formula	symmetry	case	method	remark	result
am-Ga2O3	-	O atom (bonded to 3 Ga at 1.84 to 1.89 Å), defect-free, melt-quenched sample 3	r2SCAN meta-GGA	such values missed their lab check; a learned potential made the glass	¹⁷O C_Q 4.84 MHz; asymmetry parameter η of the electric field gradient tensor 0.19
sinoite (disilicon dinitride oxide)	-	boron atom occupying a silicon lattice site, charge 0, spin 1/2, about C1 symmetry, nucleus: N with 3 Si at 1.71 to 1.75 Å, 2.83 Å from the atom with the most spin	r2SCAN on HSE06 geometries	-	e²Qq/h (¹⁴N) -2.00 MHz; Voronoi atomic spin population ρ 0.038 electrons
gas-phase dissociative electron attachment e⁻ + Si(NMe2)(OMe)3 → Si(OMe)3⁻ + NMe2	-	-	r2SCAN-D4//ωB97X-D3(BJ)	not checked against measurements	thermodynamic threshold energy at 0 K 2.77 eV
amorphous InGaZnO4 (cooled at 3 K/ps)	-	Ga atom (bonded to 4 O; 3.87 Å from the defect) (the lower in coupling of 2 such) at interstitial H (charge -1; as H on metal; nearest metals Zn at 1.8 Å, In at 1.9 Å, Zn at 2.5 Å, In at 3.4 Å and Zn at 3.5 Å)	r2SCAN meta-GGA	such values missed their lab check; a learned potential made the glass; usually not the lowest form at this charge; includes a lasting rearrangement of the glass; the sign means little, as η is near 1	⁷¹Ga NMR quadrupolar coupling parameter C_Q -17.2 MHz; asymmetry parameter η of the electric field gradient tensor 0.92
Mo (molybdenum)	Im-3m	Y_Mo at the unstable stacking fault along the 1/2[1-11] slip path on (110)	RPBE on r2SCAN geometries	not checked against measurements	E_seg at the site nearest the fault plane, negative for binding -0.662 eV
polar Pca2₁ Hf0.5Zr0.5O2 containing La on 6.25% of cation sites together with compensating O-site vacancies on 1.56% of O sites	-	biaxially strained (-2%) (001) film, single Hf15Zr15La2O63 SQS, coherent polarization reversal through the tetragonal structure	r2SCAN+rVV10	not checked against measurements; the tetragonal structure is distorted	energy barrier for polarization reversal 63.2 meV per formula unit; energy of the switched state referenced to the as-built state, dopants staying on the same sites 48.5 meV per formula unit; spontaneous polarization P_s (half the switched charge along c) 51.7 μC cm⁻²
the reaction BHCl2* → BHCl* + Cl* on W(110)	-	-	optB88-vdW//rev-vdW-DF2	the same calculation in rev-vdW-DF2 missed its lab check	activation energy from the adsorbed reactant 0.09 eV; transition-state energy relative to the gas-phase reactant -2.25 eV
bare GaAs(110)	-	surface Ga atom (bonded to 3 As, and to C of the adsorbate; 0.1 Å below the adsorbate-free surface's top heavy atom) beside reacted InMe3 (split into C2H6In (on As) and CH3 (on Ga)), coverage 0.74 per nm²	PBEsol ΔSCF on r2SCAN+rVV10 geometries	its lab check passed, but had no case like this; other products may be lower	Ga 2p3/2 chemical shift referenced to the substrate's own Ga 2p3/2 line -0.37 eV
adsorbate-free Si(001)-(2x1)	-	band of the bend of SiH bonded to two Si and Sn (the lower in wavenumber of 2 such; one mode per cell) at the reacting site after the step SiH4(g) → SiH3* + H* (at the two atoms of one dimer (bare Si and bare Sn)), 2.4 nm² surface cell	r2SCAN+rVV10	the product may have lower forms	harmonic vibrational frequency 573 cm⁻¹; harmonic wavenumber with deuterium substituted for hydrogen 424 cm⁻¹
4H-silicon carbide	-	H_i migration, path: the lowest for long-range travel within one plane, charge -1	r2SCAN meta-GGA	a rival form or path lies close; it may have changed its form; not checked against measurements	E_m under [100] uniaxial stress at +1% strain (most favourable orientation) 2.445 eV
ZrO2 with the monoclinic P21/c structure and dual cation substitution by Sc (3.12%) and V (3.12%)	-	fully relaxed Zr30ScVO64 supercell, one special quasi-random structure	HSE06 hybrid DFT	-	ε_r^S (static, mean) 20.4; lowest principal static dielectric constant at constant strain 16.6; intermediate principal value of the clamped static dielectric tensor 21.0; ε_max^S (static, largest principal value) 23.7
bixbyite In2O3	Ia-3	Sn on In's site, on the 8a site with 6 O neighbours at a mean 2.18 Å, with the pure elements as reservoirs	rev-vdW-DF2 with HSE06 band edges	not checked against measurements	defect formation energy with E_F halfway between the VBM and CBM -1.52 eV; equilibrium charge state for a mid-gap Fermi level 1 e
Cl on O's site in amorphous In-Ga oxide (In:Ga = 1:1)	-	mean over sites, Fermi level at the conduction band minimum, against ½Cl2 and ½O2	HISS	a learned potential made the glass; not checked against measurements; some of its traps are shallow in r2SCAN, and may ionise in a larger cell	E_form, charge state -1 3.55 eV
one Y atom on free-standing monolayer h-BN with a single B vacancy	-	-	r2SCAN+rVV10	not checked against measurements; leaving the opening costs more	E_b for penetration through the sheet, from the landing site 3.36 eV
amorphous HfSiO4 with one added Mo atom	-	total charge +2, sample mean over the set of cells	r2SCAN meta-GGA	a learned potential made the glass	Bader charge of Mo at the start of migration 1.47 e; net spin moment at the initial site of the migration path 4 μ_B; nearest-neighbor distance of Mo in the initial state of migration 2.12 Å; host strain energy at the start of the migration path 2.02 eV
NbC (niobium carbide)	Fm-3m	mode I cleavage on (100), cleavage across an interplanar gap of 2.24 Å, exposing Nb and C atoms on each side	r2SCAN meta-GGA	not checked against measurements	relaxed work of separation W_sep in the 1×1 surface cell (both surfaces combined) 3.05 J/m2; sum of the unrelaxed surface energies of the two cleavage faces (γ_1 + γ_2) 3.86 J/m2; ideal cleavage strength (rigid separation) 32.2 GPa; separation δ at maximum traction 0.4 Å; rigid decohesion energy per bond crossing the cleavage plane 1.21 eV
TiO2:B,H (rutile, 1 B_Ti + 1 H_i in 8 f.u.)	-	most stable of the configurations considered, sp. gr. P1, a ≤ b (ideal rutile axes), single domain at 0 K, cell fixed at its stress-free shape and volume	DFT-LDA	the same calculation in r2SCAN+rVV10 missed its lab check; the cell is polar, so this may be a frozen ferroelectric's response; undoped rutile TiO2 comes out much too soft	lowest eigenvalue of ε(0) 58.0; middle principal value of the diagonalised static permittivity tensor 63.7; largest eigenvalue of the static dielectric tensor 102
amorphous Ga-Zn oxide (Ga:Zn = 2:1)	-	O atom (bonded to 2 Ga and 1 Zn; 3.60 Å from the defect) at an O vacancy holding one H (charge -1; as H on metal; the missing O was bonded to 2 Ga and 1 Zn; nearest metals Ga at 1.4 Å, Zn at 1.5 Å, Ga at 2.1 Å, Zn at 3.1 Å and Ga at 3.3 Å)	r2SCAN meta-GGA	such values missed their lab check; a learned potential made the glass; metals trap two of the electrons, and in HSE06 such forms are almost never as stable as charge +1; the sign means little, as η is near 1	¹⁷O C_Q -5.39 MHz; asymmetry parameter η of the electric field gradient tensor 0.94
the gas-phase abstraction TaBr5 + H → TaBr4 + HBr	-	-	r2SCAN-D4//ωB97X-D3(BJ)	the same calculation in ωB97M-V missed its lab check on activation energies; strong spin-orbit coupling is left out	enthalpy of activation at 298 K (doublet pathway, from separated reactants) -14.0 kJ mol⁻¹
antipolar Pbca phase of HfO2 with Dy substituted on 12.5% of the cation sites and 3.12% of the O sites vacant for charge compensation	-	fully relaxed Hf28Dy4O62 supercell, one special quasi-random structure	GGA-PBEsol	not checked against measurements	ΔE relative to the polar Pca2_1 phase -2.6 meV per formula unit
single Sb_ad on clean W2N(001) (β-Mo2N type, tetragonal)	-	unreacted adsorbed state	GGA-PBEsol	the same calculation in r2SCAN+rVV10 missed its lab check; the surface is metastable, as it has a lower form	adatom binding energy E_b, free-atom reference (positive = bound) 5.25 eV
electron-induced dipolar dissociation of gaseous LaOF into F⁻ and LaO⁺	-	-	ωB97M-V//ωB97X-D3(BJ)	not checked against measurements	thermodynamic threshold energy at 0 K 7.98 eV
inverse spinel zinc orthostannate	P4122	carbon atom occupying a zinc lattice site, Wyckoff 4a site, 6-fold coordinated by O, mean neighbour distance 2.13 Å	HSE06 + a hydrogenic model with r2SCAN's band mass	a lower state may be missing; the host's gap may be too narrow	(+2/+1) defect level above the top of the valence band 3.22 eV; (+2/+1) defect level below the bottom of the conduction band 0.11 eV; (+1/0) defect level above the top of the valence band 3.30 eV; donor ionization energy (+1/0) 0.03 eV
gaseous CoCl2(C2H4)⁺	-	quintet, cation of: dichloro(ethylene)cobalt	r2SCAN-D4//ωB97X-D3(BJ)	the triplet is spin-contaminated, so the true gap may differ much; a ground state's spin is unsure	ΔE(quintet → triplet) excluding zero-point energy 0.31 eV
the gas-phase ion-pair formation e⁻ + Te(tBu)F → TeF⁻ + tBu⁺ + e⁻	-	-	CCSD(T)//ωB97X-D3(BJ)	not checked against measurements	thermodynamic threshold energy at 0 K 6.85 eV
amorphous In-Ga-Zn oxide (In:Ga:Zn = 10:1:1)	-	In atom (bonded to 6 O; 3.53 Å from the defect) at interstitial H (charge -1; as a hydroxyl; nearest metals In at 2.5 Å, In at 2.8 Å, In at 2.8 Å, Ga at 2.8 Å and Zn at 2.9 Å)	LAK on r2SCAN geometries	such values missed their lab check, which had only other elements; a learned potential made the glass; it may ionize in a larger cell; metals trap two of the electrons, and in HSE06 such forms are almost never as stable as charge +1; includes a lasting rearrangement of the glass	C_Q(¹¹⁵In) -104 MHz
N vacancy near the Si3N4/polar-GaN interfaces	-	3.9 Å into the GaN from interface 1, the Ga face, (0001), of GaN against Si3N4, at a site bonded to 4 Ga, Fermi level at the VBM of GaN, against N2 molecules	r2SCAN meta-GGA	one site in one model; not checked against measurements	E_form(q = +3) 1.94 eV; E_form(q = +2) 1.87 eV; E_form(q = +1) 1.78 eV; E_form(q = 0) 3.94 eV; E_form(q = -1) 6.45 eV
gaseous SiH3(CH2tBu)	-	name: (neopentyl)silane	ωB97M-V//ωB97X-D3(BJ)	-	E(cation, optimized) − E(cation, neutral geometry) -0.92 eV
Al3Zr (zirconium trialuminide)	I4/mmm	vacancies created by randomly removing Al atoms, Strukturbericht D023, 2.9 defects/100 lattice sites = 4% of Al sites	GGA-PBEsol	-	Fermi-level DOS per atom 0.31 states/(eV atom)
gas-phase dissociative electron attachment e⁻ + MoF5(SMe) → MoF5 + SMe⁻	-	-	B2GP-PLYP-D3(BJ)//ωB97X-D3(BJ)	not checked against measurements	thermodynamic threshold energy at 0 K -0.11 eV
GaN (gallium nitride)	-	defect pair of a scandium atom occupying a gallium lattice site and a missing gallium atom, N↑ − N↓ equivalent to 3 μB at q = 0 and 2 μB at q = -1	DD-r2SCAN	the spin is unsure; the carrier moves to other atoms on the way, and a lower barrier may exist; such barriers missed their lab check, and real ones can be far lower	E_b (Marcus), hole capture, q = -1 0.42 eV
InP (indium phosphide)	-	oxygen atom occupying a phosphorus lattice site, N↑ − N↓ equivalent to 0 μB at q = +1 and 1 μB at q = 0	HSE06 hybrid DFT	such values missed their lab check	reorganisation energy λ for q = +1, starting at the q = 0 equilibrium geometry 0.12 eV; Huang-Rhys parameter for charge state +1, from the relaxed geometry of charge state 0 5.3; effective phonon frequency ħΩ for charge state +1 in the +1/0 configuration coordinate diagram 20 meV; reorganisation energy λ for q = 0, starting at the q = +1 equilibrium geometry 0.12 eV; Huang-Rhys parameter for charge state 0, from the relaxed geometry of charge state +1 5.2; effective phonon frequency ħΩ for charge state 0 in the +1/0 configuration coordinate diagram 21 meV